Simulation summary

We ran r²SCAN on MgCdZn2O4 in I-42m, No. 121 and found that its strongest IR peak position is 406 cm-1, its integrated intensity of the strongest infrared absorption band is 1951 km/mol, its total IR intensity is 4065 km/mol and its highest polar longitudinal optical phonon frequency is 610 cm-1. We ran r²SCAN+rVV10 and r²SCAN on BiSiSe3 in R-3, No. 148 and found that its strongest IR peak position is 404 cm-1, its integrated intensity of the strongest infrared absorption band is 875 km/mol, its total IR intensity is 1701 km/mol and its highest polar longitudinal optical phonon frequency is 423 cm-1. We ran r²SCAN on BaIn2O4 in Pnma, No. 62 and found that its strongest IR peak position is 314 cm-1, its integrated intensity of the strongest infrared absorption band is 1317 km/mol, its total IR intensity is 4840 km/mol and its highest polar longitudinal optical phonon frequency is 553 cm-1. When Ba2Cu2Te2S in C2/m is calculated with r²SCAN+rVV10 and r²SCAN, the strongest IR peak position is 217 cm-1, the integrated intensity of the strongest infrared absorption band is 278 km/mol, the total IR intensity is 1364 km/mol and the highest polar longitudinal optical phonon frequency is 278 cm-1. When ThOSe in P4/nmm, No. 129 is calculated with r²SCAN, the strongest IR peak position is 279 cm-1, the integrated intensity of the strongest infrared absorption band is 1267 km/mol, the total IR intensity is 2753 km/mol and the highest polar longitudinal optical phonon frequency is 560 cm-1. When rhombohedral LaOF is calculated with r²SCAN, the strongest IR peak position is 210 cm-1, the integrated intensity of the strongest infrared absorption band is 683 km/mol, the total IR intensity is 1795 km/mol and the highest polar longitudinal optical phonon frequency is 531 cm-1. When tetragonal double perovskite Sr2FeNbO6 is calculated with r²SCAN+U and HSE06, the strongest IR peak position is 207 cm-1, the integrated intensity of the strongest infrared absorption band is 4486 km/mol, the total IR intensity is 14619 km/mol and the highest polar longitudinal optical phonon frequency is 761 cm-1. We ran r²SCAN+rVV10 and r²SCAN on LaAgSnTe3 in P21/m, No. 11 and found that its strongest IR peak position is 107 cm-1, its integrated intensity of the strongest infrared absorption band is 469 km/mol, its total IR intensity is 1665 km/mol and its highest polar longitudinal optical phonon frequency is 151 cm-1. We ran r²SCAN+rVV10 and HSE06 on CsTmCoS3 in Cmcm, No. 63 and found that its strongest IR peak position is 203 cm-1, its integrated intensity of the strongest infrared absorption band is 453 km/mol, its total IR intensity is 1735 km/mol and its highest polar longitudinal optical phonon frequency is 353 cm-1. We ran r²SCAN on Cu2CdGeTe2S2 in C2, No. 5 and found that its strongest IR peak position is 333 cm-1, its integrated intensity of the strongest infrared absorption band is 339 km/mol, its total IR intensity is 1547 km/mol and its highest polar longitudinal optical phonon frequency is 345 cm-1. We ran r²SCAN on La5InS8 in I-4, No. 82 and found that its strongest IR peak position is 182 cm-1, its integrated intensity of the strongest infrared absorption band is 2451 km/mol, its total IR intensity is 8571 km/mol and its highest polar longitudinal optical phonon frequency is 296 cm-1. When Cs2SrP2O7 in C2/c is calculated with r²SCAN, the strongest IR peak position is 1096 cm-1, the integrated intensity of the strongest infrared absorption band is 1493 km/mol, the total IR intensity is 6882 km/mol and the highest polar longitudinal optical phonon frequency is 1185 cm-1. When BaSrMgBi2 in Cmc21, No. 36 is calculated with r²SCAN+rVV10 and r²SCAN, the strongest IR peak position is 120 cm-1, the integrated intensity of the strongest infrared absorption band is 174 km/mol, the total IR intensity is 903 km/mol and the highest polar longitudinal optical phonon frequency is 239 cm-1. When YCuW2O8 in P-1 is calculated with r²SCAN, the strongest IR peak position is 794 cm-1, the integrated intensity of the strongest infrared absorption band is 2738 km/mol, the total IR intensity is 11313 km/mol and the highest polar longitudinal optical phonon frequency is 917 cm-1. We ran r²SCAN on BaSrBiSbO6 in R3, No. 146 and found that its strongest IR peak position is 322 cm-1, its integrated intensity of the strongest infrared absorption band is 2288 km/mol, its total IR intensity is 10306 km/mol and its highest polar longitudinal optical phonon frequency is 681 cm-1. When K2P2O5F2 in C2/c, No. 15 is calculated with r²SCAN, the strongest IR peak position is 1271 cm-1, the integrated intensity of the strongest infrared absorption band is 1212 km/mol, the total IR intensity is 4244 km/mol and the highest polar longitudinal optical phonon frequency is 1336 cm-1. We ran r²SCAN+rVV10 and r²SCAN on MgZnSe2 in Cm, No. 8 and found that its strongest IR peak position is 301 cm-1, its integrated intensity of the strongest infrared absorption band is 205 km/mol, its total IR intensity is 918 km/mol and its highest polar longitudinal optical phonon frequency is 340 cm-1. When YOF in P21/c, No. 14 is calculated with r²SCAN, the strongest IR peak position is 355 cm-1, the integrated intensity of the strongest infrared absorption band is 515 km/mol, the total IR intensity is 1720 km/mol and the highest polar longitudinal optical phonon frequency is 636 cm-1. When Ca2MgWN4 in Pmn21, No. 31 is calculated with r²SCAN, the strongest IR peak position is 652 cm-1, the integrated intensity of the strongest infrared absorption band is 1813 km/mol, the total IR intensity is 7674 km/mol and the highest polar longitudinal optical phonon frequency is 926 cm-1. When BaVS3 in Cc, No. 9 is calculated with r²SCAN and HSE06, the strongest IR peak position is 306 cm-1, the integrated intensity of the strongest infrared absorption band is 408 km/mol, the total IR intensity is 1635 km/mol and the highest polar longitudinal optical phonon frequency is 498 cm-1. We ran r²SCAN+rVV10 and r²SCAN on Zn4Te3Se in P-43m and found that its strongest IR peak position is 184 cm-1, its integrated intensity of the strongest infrared absorption band is 606 km/mol, its total IR intensity is 1190 km/mol and its highest polar longitudinal optical phonon frequency is 218 cm-1. When Rb2WO4 in C2/m, No. 12 is calculated with r²SCAN, the strongest IR peak position is 830 cm-1, the integrated intensity of the strongest infrared absorption band is 647 km/mol, the total IR intensity is 2291 km/mol and the highest polar longitudinal optical phonon frequency is 937 cm-1. We ran r²SCAN+U and HSE06 on LiNiPO4 in Cmcm, No. 63 and found that its strongest IR peak position is 909 cm-1, its integrated intensity of the strongest infrared absorption band is 1139 km/mol, its total IR intensity is 4565 km/mol and its highest polar longitudinal optical phonon frequency is 1187 cm-1. We ran r²SCAN+rVV10 and r²SCAN on K4ZnAs2 in R-3m, No. 166 and found that its strongest IR peak position is 333 cm-1, its integrated intensity of the strongest infrared absorption band is 226 km/mol, its total IR intensity is 731 km/mol and its highest polar longitudinal optical phonon frequency is 346 cm-1. When KSb(PO4)2 in R-3, No. 148 is calculated with r²SCAN, the strongest IR peak position is 959 cm-1, the integrated intensity of the strongest infrared absorption band is 4151 km/mol, the total IR intensity is 8067 km/mol and the highest polar longitudinal optical phonon frequency is 1289 cm-1. When SrLaPSe in R3m, No. 160 is calculated with r²SCAN+rVV10 and r²SCAN, the strongest IR peak position is 208 cm-1, the integrated intensity of the strongest infrared absorption band is 1159 km/mol, the total IR intensity is 2046 km/mol and the highest polar longitudinal optical phonon frequency is 289 cm-1. When Al2Sn(BO3)2F2 in I41/amd, No. 141 is calculated with r²SCAN, the strongest IR peak position is 1308 cm-1, the integrated intensity of the strongest infrared absorption band is 1653 km/mol, the total IR intensity is 8819 km/mol and the highest polar longitudinal optical phonon frequency is 1428 cm-1. When RuSi4P4 in P1, No. 1 is calculated with r²SCAN, the strongest IR peak position is 491 cm-1, the integrated intensity of the strongest infrared absorption band is 400 km/mol, the total IR intensity is 3255 km/mol and the highest polar longitudinal optical phonon frequency is 534 cm-1. When Ag5(BF4)F4 in I-4, No. 82 is calculated with r²SCAN, the strongest IR peak position is 1046 cm-1, the integrated intensity of the strongest infrared absorption band is 1385 km/mol, the total IR intensity is 3712 km/mol and the highest polar longitudinal optical phonon frequency is 1073 cm-1. When Al2Mo3O12 in Pbcn is calculated with r²SCAN, the strongest IR peak position is 890 cm-1, the integrated intensity of the strongest infrared absorption band is 2074 km/mol, the total IR intensity is 15193 km/mol and the highest polar longitudinal optical phonon frequency is 1044 cm-1. When BaTe2O6 in Cmcm is calculated with r²SCAN, the strongest IR peak position is 289 cm-1, the integrated intensity of the strongest infrared absorption band is 1611 km/mol, the total IR intensity is 7618 km/mol and the highest polar longitudinal optical phonon frequency is 800 cm-1. We ran r²SCAN on BaAl2O4 in P212121, No. 19 and found that its strongest IR peak position is 839 cm-1, its integrated intensity of the strongest infrared absorption band is 550 km/mol, its total IR intensity is 4268 km/mol and its highest polar longitudinal optical phonon frequency is 955 cm-1.